Computed values

| Compound | Case | Method | Remark | Result |
|---|---|---|---|---|
| (2×2)-O/Ru(0001), 0.25 ML in hcp hollow sites | gain peak (mostly the C-C stretch of CH bonded to two C and Pt; the 2nd highest in wavenumber of 3 such) in the infrared difference spectrum (after less before, reacting groups only, field normal to the surface, 20 cm-1 line width) of the step Pt(MeCp)Me3 → Pt(MeCp)Me2* + Me*, cell covering 1.0 square nanometres | r²SCAN+rVV10 | such values missed their lab check in r2SCAN+rVV10; the product may have lower forms | harmonic frequency 1360 cm^-1 |
| H/Si(100)-(2×1) at 1 ML coverage (one H on each dimerized Si) | band of the Si-H stretch of SiH bonded to three Si (the 3rd highest in wavenumber of 3 such; one mode per cell) at the reacting site after the step Si-H* + Ir(acac)3 → Si-Ir(acac)2* + Hacac, cell covering 1.2 square nanometres | r²SCAN+rVV10 | the product may have lower forms | harmonic frequency 2129 cm^-1; ν_anh (Morse estimate) 2048 cm^-1; harmonic frequency of the deuterated isotopologue (D replacing H) 1531 cm^-1 |